Simulation summary

| compound | symmetry | method | ion-clamped dielectric constant |
|---|---|---|---|
| CuTiF6 | P2/c | HSE06, on the structure from r²SCAN+U+rVV10 | 2.57 |